## InLiCs₂F₆ (space group No. 164), +0.75% shear, axes [11-20] and [0001]
PBEsol results
E_strained − E_unstrained: 0.012 meV/atom
shear stress σs: 0.028 GPa

## face-centered cubic Au, uniaxially strained by +2% along [110]
EAM (force field) results
E_strained − E_unstrained: 1.698 meV/atom
uniaxial stress (+ tensile, − compressive): 1.429 GPa

## KCN (space group Pmmn), +6.75% shear strain between [001] and [100]
LDA results
E_strained − E_unstrained: 1.333 meV/atom
shear stress σs: 0.395 GPa

## ordered Mg₀.₂₅Zn₀.₇₅S₀.₇₅Se₀.₂₅ (space group No. 38), (001) plane strained biaxially by -3%, remaining dimensions unchanged
r²SCAN results
E_strained − E_unstrained: 19.12 meV/atom
⟨σ∥⟩ (tension positive): -5.154 GPa

## ZrCs₂Br₅I (space group No. 107), (100) plane strained biaxially by +1.6%, remaining dimensions unchanged
SevenNet-l3i5 (machine-learned potential) results
E_strained − E_unstrained: 1.251 meV/atom
⟨σ∥⟩ (tension positive): 0.290 GPa

## Zn₂MgO₃ (space group No. 119), (110) in-plane biaxial strain of -2.25%
r²SCAN results
E_strained − E_unstrained: 4.361 meV/atom
⟨σ∥⟩ (tension positive): -2.668 GPa

## zinc-blende InSb, uniaxially strained by +2.4% along [110]
PET-MAD-S 1.6 (machine-learned potential) results
E_strained − E_unstrained: 3.322 meV/atom
uniaxial stress (+ tensile, − compressive): 1.326 GPa

## P (space group No. 38), (001) in-plane biaxial strain of +2%
r²SCAN+D4 results
E_strained − E_unstrained: 6.063 meV/atom
⟨σ∥⟩ (tension positive): 2.229 GPa

## fluorite CeO₂, (111) plane strained biaxially by +1.5%, remaining dimensions unchanged
PBEsol+D3(BJ) results
E_strained − E_unstrained: 7.373 meV/atom
⟨σ∥⟩ (tension positive): 6.124 GPa

## K2NiF4-type Ca₂SiO₄ (space group No. 139), (100) in-plane biaxial strain of +1%
r²SCAN results
E_strained − E_unstrained: 2.181 meV/atom
⟨σ∥⟩ (tension positive): 3.248 GPa

## FeSeS (space group No. 31), +2.25% shear, axes [010] and [001]
PET-OMat-S (machine-learned potential) results
E_strained − E_unstrained: 2.906 meV/atom
shear stress σs: 2.716 GPa

## AlRhF6 (space group R-3), +3% uniaxial strain along [1-100]
r²SCAN results
E_strained − E_unstrained: 2.132 meV/atom
uniaxial stress (+ tensile, − compressive): 2.021 GPa

## Ta₂O₅ (space group No. 12), (100) in-plane biaxial strain of +1%
PBEsol results
E_strained − E_unstrained: 1.510 meV/atom
⟨σ∥⟩ (tension positive): 1.342 GPa

## half-Heusler PtTiGe, (001) in-plane biaxial strain of +1.6%
AM05 results
E_strained − E_unstrained: 5.067 meV/atom
⟨σ∥⟩ (tension positive): 2.903 GPa

## Al₂Cs₂P₂S (space group No. 12), (001) in-plane biaxial strain of +1%
PET-OMat-S (machine-learned potential) results
E_strained − E_unstrained: 1.268 meV/atom
⟨σ∥⟩ (tension positive): 0.663 GPa

## CsPb2F5 (space group I4/mmm), +0.8% uniaxial strain along [100]
PBEsol results
E_strained − E_unstrained: 0.286 meV/atom
uniaxial stress (+ tensile, − compressive): 0.594 GPa

## chalcostibite CuSbS₂, uniaxially strained by +1.5% along [100]
r²SCAN results
E_strained − E_unstrained: 1.459 meV/atom
uniaxial stress (+ tensile, − compressive): 1.473 GPa

## cooperite (PtS), (100) plane strained biaxially by -4.5%, remaining dimensions unchanged
MS-PBEl results
E_strained − E_unstrained: 106.4 meV/atom
⟨σ∥⟩ (tension positive): -22.68 GPa

## BaZrO3 (space group I4/mcm), +3% biaxial strain in the (001) plane
rigid-ion Morse (force field) results
remark: doubtful
E_strained − E_unstrained: 30.97 meV/atom
⟨σ∥⟩ (tension positive): 10.34 GPa

## PtS₂ (space group No. 166), (0001) in-plane biaxial strain of -2.4%
rev-vdW-DF2 results
E_strained − E_unstrained: 14.43 meV/atom
⟨σ∥⟩ (tension positive): -4.932 GPa

## InSc₃Cd₂O₈ (space group No. 166), (0001) in-plane biaxial strain of -3.6%
SevenNet-0 (machine-learned potential) results
E_strained − E_unstrained: 25.25 meV/atom
⟨σ∥⟩ (tension positive): -8.389 GPa

## Ga₂CS (space group No. 122), (100) in-plane biaxial strain of -3.6%
PBEsol+D3(BJ) results
E_strained − E_unstrained: 24.93 meV/atom
⟨σ∥⟩ (tension positive): -7.419 GPa

## Mn2AlB2 MAB phase (space group Cmmm), +3% biaxial strain in the (001) plane
MACE-MPA-0 (machine-learned potential) results
E_strained − E_unstrained: 20.21 meV/atom
⟨σ∥⟩ (tension positive): 11.37 GPa

## herzenbergite (SnS), +2% strain along [001], no Poisson relaxation
optPBE-vdW results
E_strained − E_unstrained: 0.799 meV/atom
uniaxial stress (+ tensile, − compressive): 0.554 GPa